First-principles data

With r2SCAN, we obtain for monoclinic K2Cu2ThS4 (#12) a density of 4.51 g/cm3, an E_compound − E_competing phases of 1 meV per atom and an energy of cohesion of 4.45 eV/atom.